Simulation summary

compound; case; functional; remark; shortest interfacial O–Ir bond, adsorbate O to surface Ir [angstrom]
atomic oxygen adsorbed on iridium (211) with oxygen preadsorbed at 5.5 atoms/nm²; A = 1.82 nm²; rev-vdW-DF2; the search may have missed a lower arrangement of the layer; 1.93